Calculated properties

r2SCAN+rVV10 shifted to the HSE06 gap run on orthorhombic BaGdCuTe3 (Cmcm) finished: refractive index na at 589 nm = 3.30, RI at 589 nm (along b) = 3.12, nc(589 nm) = 3.39
r2SCAN+rVV10 shifted to the HSE06 gap run on orthorhombic KNa2AgCl4 (Cmcm) finished: refractive index na at 589 nm = 1.68, RI at 589 nm (along b) = 1.69, nc(589 nm) = 1.67
r2SCAN+rVV10 shifted to the HSE06 gap run on rhombohedral Rb2KAu3Sb2 (R-3m) finished: n⊥c (λ = 589 nm) = 4.26, nc(589 nm) = 4.30
r2SCAN shifted to the HSE06 gap run on Sc5Tc2O12 (C2/m) finished: RI at 589 nm (along b) = 2.40, nc(589 nm) = 2.14, refractive index along a* (λ = 589 nm) = 2.53
r2SCAN shifted to the HSE06 gap run on monoclinic K4TcO4 (C2/m) finished: index of refraction at 26° to the a-axis for a wavelength of 589 nm = 1.78, RI at 589 nm (along b) = 1.97, principal index of refraction at λ = 589 nm with vibration direction 43° from c = 2.07
r2SCAN shifted to the HSE06 gap run on monoclinic Na2ScInS4 (P2/m) finished: index of refraction at 589 nm almost perpendicular to the ab-plane = 2.35, RI at 589 nm (along b) = 2.58, index of refraction at 5° to the a-axis for a wavelength of 589 nm = 2.59
r2SCAN shifted to the HSE06 gap + SOC run on triclinic polonium sulfide (P1) finished: index of refraction at 10° to the a-axis for a wavelength of 589 nm = 3.74, 589 nm refractive index along an indicatrix axis inclined at 43° to b = 3.99, principal index of refraction at λ = 589 nm with vibration direction 24° from c = 5.01
r2SCAN shifted to the HSE06 gap run on rhombohedral ordered Ba0.25Ca0.75CO3 (R32) finished: n⊥c (λ = 589 nm) = 1.68, nc(589 nm) = 1.52
r2SCAN+rVV10 shifted to the HSE06 gap run on rhombohedral Ba2AsBr (R-3m) finished: n⊥c (λ = 589 nm) = 2.74, nc(589 nm) = 2.72
r2SCAN+rVV10 shifted to the HSE06 gap run on orthorhombic Ba2H2O (Ibam) finished: refractive index na at 589 nm = 1.84, RI at 589 nm (along b) = 1.88, nc(589 nm) = 1.91
r2SCAN shifted to the HSE06 gap run on tetragonal Na2NdHoO4 (I-4m2) finished: n⊥c (λ = 589 nm) = 1.87, nc(589 nm) = 1.90
r2SCAN+U+rVV10 shifted to the HSE06 gap run on rhombohedral ordered Cs0.5Na0.5VBr4 (R-3) finished: n⊥c (λ = 589 nm) = 1.89, nc(589 nm) = 1.88
r2SCAN shifted to the HSE06 gap run on hexagonal K2GeSi3O9 (P63/m) finished: n⊥c (λ = 589 nm) = 1.62, nc(589 nm) = 1.63
r2SCAN+rVV10 shifted to the HSE06 gap run on RbAg3Te2 (C2/m) finished: RI at 589 nm (along b) = 2.97, refractive index at 589 nm nearly normal to the bc plane = 3.09, principal index of refraction at λ = 589 nm with vibration direction 9° from c = 3.50
r2SCAN+U shifted to the HSE06 gap run on triclinic YMnW2O8 (P1) finished: 589 nm refractive index along an indicatrix axis inclined at 40° to b = 2.11, index of refraction at 41° to the a-axis for a wavelength of 589 nm = 2.39, principal index of refraction at λ = 589 nm with vibration direction 22° from c = 2.45
r2SCAN shifted to the HSE06 gap run on rhombohedral SrBiO3 (R-3) finished: n⊥c (λ = 589 nm) = 4.69, nc(589 nm) = 3.39